DFT results

aqueous conversion of [BiF2(H2O)5]⁺ (distorted pentagonal bipyramidal, singlet) to [BiF2(H2O)4]⁺ (octahedral, singlet), H₂O(l) used to balance the equation by PBE0-D3(BJ)/SMD//B3LYP-D4 with no outer waters (remark: not checked against measurements) → standard Gibbs energy difference (products − reactants) at 25 °C -0.8 kJ mol⁻¹
the aqueous conversion of [Al(C6H6NO6)(H2O)2] (octahedral, singlet, ligand bound by 1 amine N and 3 carboxyl O) to [Al(C6H6NO6)(H2O)] (trigonal bipyramidal, singlet, ligand bound by 1 amine N and 3 carboxyl O), balanced by liquid water; ligand, in any protonation state: nitrilotriacetate by ωB97M-V/SMD//B3LYP-D4 with no outer waters (remark: not checked against measurements) → standard Gibbs energy difference (products − reactants) at 25 °C 17.8 kJ mol⁻¹
aqueous conversion of [Co(C4H3O6)(H2O)3]⁻ (octahedral, quartet, ligand bound by 1 alcohol O, 1 alcohol OH and 1 carboxyl O, protonated at coordinated alcohol O) to [Co(C4H4O6)(OH)(H2O)4]⁻ (octahedral, quartet, ligand bound by 1 carboxyl O, protonated at alcohol O ×2), balanced by liquid water; ligand, in any protonation state: L-tartrate by LC-ωPBE-D3(BJ)/SMD//B3LYP-D4 with no outer waters (remark: not checked against measurements) → standard Gibbs energy difference (products − reactants) at 25 °C 30.7 kJ mol⁻¹
aqueous conversion of [LaCl2(H2O)7]⁺ (capped square antiprismatic, singlet) to [LaCl2(H2O)5]⁺ (capped trigonal prismatic, singlet), H₂O(l) used to balance the equation by PBE0-D3(BJ)/SMD//B3LYP-D4 with no outer waters (remark: not checked against measurements) → standard Gibbs energy difference (products − reactants) at 25 °C 0.0 kJ mol⁻¹
the aqueous conversion of [WO(O2)2(OH)(H2O)]⁻ (distorted pentagonal bipyramidal, singlet, ligand bound by 4 O) to [WO(O2)2(OH)]⁻ (pentagonal pyramidal, singlet, ligand bound by 4 O), balanced by liquid water; ligand, in any protonation state: peroxide by LC-ωPBE-D3(BJ)/SMD//B3LYP-D4 with no outer waters (remark: not checked against measurements) → standard Gibbs energy difference (products − reactants) at 25 °C -4.1 kJ mol⁻¹
aqueous conversion of [Zn(C4H5NO4)(H2O)3] (octahedral, singlet, ligand bound by 1 amine N and 2 carboxyl O) to [Zn(C4H5NO4)(H2O)4] (octahedral, singlet, ligand bound by 1 amine N and 1 carboxyl O), balanced by liquid water; ligand, in any protonation state: iminodiacetate by r2SCAN-D4/SMD//B3LYP-D4 with no outer waters (remark: not checked against measurements) → standard Gibbs energy difference (products − reactants) at 25 °C 28.3 kJ mol⁻¹
the aqueous conversion of [Cu(OH)2(H2O)3] (square pyramidal, doublet) to [Cu(OH)2(H2O)] (T-shaped, doublet), balanced by liquid water by PBE0-D3(BJ)/SMD//B3LYP-D4 with no outer waters (remark: not checked against measurements) → standard Gibbs energy difference (products − reactants) at 25 °C 7.7 kJ mol⁻¹
aqueous conversion of [Zn(HO2)(H2O)5]⁺ (octahedral, singlet, ligand bound by 1 O, protonated at O) to [Zn(H2O2)(OH)(H2O)4]⁺ (octahedral, singlet, ligand bound by 1 OH, protonated at O and coordinated O), balanced by liquid water; ligand, in any protonation state: peroxide by ωB97M-V/SMD//B3LYP-D4 with 12 explicit outer waters and a learned potential's vibrations (remark: not checked against measurements; unsure by about 10 kJ/mol) → standard Gibbs energy difference (products − reactants) at 25 °C 9.0 kJ mol⁻¹
aqueous conversion of [RuF2(OH)3(H2O)]²⁻ (octahedral, doublet) to [RuF2(OH)3]²⁻ (square pyramidal, quartet), H₂O(l) used to balance the equation by PBE0-D3(BJ)/SMD//B3LYP-D4 with no outer waters (remark: not checked against measurements) → standard Gibbs energy difference (products − reactants) at 25 °C 23.4 kJ mol⁻¹
aqueous conversion of [TiO(CHO2)(OH)(H2O)3] (distorted octahedral, singlet, ligand bound by 1 carboxyl O) to [Ti(CH2O2)(OH)4] (trigonal bipyramidal, singlet, ligand bound by 1 carboxyl O, protonated at carboxyl O), balanced by liquid water; ligand, in any protonation state: formate by ωB97M-V/SMD//B3LYP-D4 with no outer waters (remark: not checked against measurements) → standard Gibbs energy difference (products − reactants) at 25 °C 3.8 kJ mol⁻¹
the aqueous conversion of [Ga(OH)3(H2O)2] (trigonal bipyramidal, singlet) to [Ga(OH)3(H2O)] (tetrahedral, singlet), balanced by liquid water by PBE0-D3(BJ)/SMD//B3LYP-D4 with no outer waters (remark: not checked against measurements) → standard Gibbs energy difference (products − reactants) at 25 °C -12.7 kJ mol⁻¹
aqueous conversion of [Ti(C3H6NO3)(OH)3(H2O)] (distorted octahedral, singlet, ligand bound by 1 amine N and 1 carboxyl O, protonated at alcohol O) to [Ti(C3H5NO3)(OH)2(H2O)] (octahedral, singlet, ligand bound by 1 alcohol O, 1 amine N and 1 carboxyl O), balanced by liquid water; ligand, in any protonation state: L-serinate by r2SCAN-D4/SMD//B3LYP-D4 with no outer waters (remark: not checked against measurements) → standard Gibbs energy difference (products − reactants) at 25 °C 0.6 kJ mol⁻¹
the aqueous conversion of [WO2Cl(OH)3]²⁻ (distorted octahedral, singlet) to [WO3Cl(OH)]²⁻ (trigonal bipyramidal, singlet), balanced by liquid water by PBE0-D3(BJ)/SMD//B3LYP-D4 with no outer waters (remark: not checked against measurements) → standard Gibbs energy difference (products − reactants) at 25 °C 5.0 kJ mol⁻¹
aqueous conversion of [Mg(C6H5O7)(H2O)3]⁻ (octahedral, singlet, ligand bound by 1 alcohol OH and 2 carboxyl O, protonated at coordinated alcohol O) to [Mg(C6H5O7)(H2O)2]⁻ (square pyramidal, singlet, ligand bound by 1 alcohol OH and 2 carboxyl O, protonated at coordinated alcohol O), balanced by liquid water; ligand, in any protonation state: citrate by r2SCAN-D4/SMD//B3LYP-D4 with no outer waters (remark: not checked against measurements) → standard Gibbs energy difference (products − reactants) at 25 °C 18.9 kJ mol⁻¹
octahedral-to-trigonal-bipyramidal conversion [RuOF₃(OH)(H₂O)] → [RuOF₃(OH)] in water (both S = 0), H₂O(l) used to balance the equation by ωB97M-V/SMD//B3LYP-D4 with 12 explicit outer waters and a learned potential's vibrations (remark: not checked against measurements; unsure by about 10 kJ/mol; a closed shell was kept, though an open one is lower) → standard Gibbs energy difference (products − reactants) at 25 °C 28.0 kJ mol⁻¹
aqueous conversion of [Ni(C2H8N2)(OH)(H2O)3]⁺ (octahedral, triplet, ligand bound by 2 amine N) to [Ni(C2H8N2)(OH)(H2O)2]⁺ (square pyramidal, triplet, ligand bound by 2 amine N), balanced by liquid water; ligand, in any protonation state: ethylenediamine by PBE0-D3(BJ)/SMD//B3LYP-D4 with no outer waters (remark: not checked against measurements) → standard Gibbs energy difference (products − reactants) at 25 °C 2.5 kJ mol⁻¹
aqueous conversion of [MoO2(C2HO4)2(H2O)2] (octahedral, singlet, ligand bound by 2 carboxyl O, protonated at carboxyl O ×2) to [MoO2(C2HO4)2(H2O)] (octahedral, singlet, ligand bound by 3 carboxyl O, protonated at carboxyl O ×2), balanced by liquid water; ligand, in any protonation state: oxalate by ωB97M-V/SMD//B3LYP-D4 with 12 explicit outer waters and a learned potential's vibrations (remark: not checked against measurements; unsure by about 10 kJ/mol; a species often fell apart among outer waters) → standard Gibbs energy difference (products − reactants) at 25 °C 2.0 kJ mol⁻¹
aqueous conversion of [CeCl2(OH)(H2O)5] (dodecahedral, doublet) to [CeCl2(OH)(H2O)4] (pentagonal bipyramidal, doublet), H₂O(l) used to balance the equation by PBE0-D3(BJ)/SMD//B3LYP-D4 with no outer waters (remark: not checked against measurements) → standard Gibbs energy difference (products − reactants) at 25 °C -0.3 kJ mol⁻¹
aqueous conversion of [Pb(C6H5O7)(H2O)2]⁻ (square pyramidal, singlet, ligand bound by 1 alcohol OH and 2 carboxyl O, protonated at coordinated alcohol O) to [Pb(C6H5O7)(H2O)3]⁻ (octahedral, singlet, ligand bound by 1 alcohol OH and 2 carboxyl O, protonated at coordinated alcohol O), balanced by liquid water; ligand, in any protonation state: citrate by ωB97M-V/SMD//B3LYP-D4 with 12 explicit outer waters and a learned potential's vibrations (remark: not checked against measurements; unsure by about 10 kJ/mol) → standard Gibbs energy difference (products − reactants) at 25 °C 8.0 kJ mol⁻¹
aqueous conversion of [RuF4(OH)(H2O)]⁻ (octahedral, triplet) to [RuF4(OH)(H2O)]⁻ (octahedral, singlet) by ωB97M-V/SMD//B3LYP-D4 with no outer waters (remark: not checked against measurements) → standard Gibbs energy difference (products − reactants) at 25 °C 70.7 kJ mol⁻¹
the aqueous conversion of [Ta(O2)3(H2O)2]⁻ (dodecahedral, singlet, ligand bound by 6 O) to [Ta(HO2)(O2)2(OH)(H2O)]⁻ (dodecahedral, singlet, ligand bound by 5 O and 1 OH, protonated at coordinated O), balanced by liquid water; ligand, in any protonation state: peroxide by ωB97M-V/SMD//B3LYP-D4 with 12 explicit outer waters and a learned potential's vibrations (remark: not checked against measurements; unsure by about 10 kJ/mol) → standard Gibbs energy difference (products − reactants) at 25 °C 17.0 kJ mol⁻¹
the aqueous conversion of [Ca(C2H4NO2)(H2O)5]⁺ (pentagonal bipyramidal, singlet, ligand bound by 2 carboxyl O) to [Ca(C2H4NO2)(H2O)6]⁺ (capped trigonal prismatic, singlet, ligand bound by 1 carboxyl O), balanced by liquid water; ligand, in any protonation state: glycinate by r2SCAN-D4/SMD//B3LYP-D4 with no outer waters (remark: not checked against measurements) → standard Gibbs energy difference (products − reactants) at 25 °C -3.1 kJ mol⁻¹
the aqueous conversion of [Zn(C4H2O4)(H2O)5] (octahedral, singlet, ligand bound by 1 carboxyl O) to [Zn(C4H2O4)(H2O)3] (trigonal bipyramidal, singlet, ligand bound by 2 carboxyl O), balanced by liquid water; ligand, in any protonation state: maleate by PBE0-D3(BJ)/SMD//B3LYP-D4 with no outer waters (remark: not checked against measurements) → standard Gibbs energy difference (products − reactants) at 25 °C -4.0 kJ mol⁻¹
aqueous conversion of [Ge(H2PO4)(OH)3(H2O)] (trigonal bipyramidal, singlet, ligand bound by 1 phosphoryl O, protonated at phosphoryl O ×2) to [Ge(H2PO4)(OH)3(H2O)2] (octahedral, singlet, ligand bound by 1 phosphoryl O, protonated at phosphoryl O ×2), balanced by liquid water; ligand, in any protonation state: phosphate by PBE0-D3(BJ)/SMD//B3LYP-D4 with no outer waters (remark: not checked against measurements) → standard Gibbs energy difference (products − reactants) at 25 °C 29.1 kJ mol⁻¹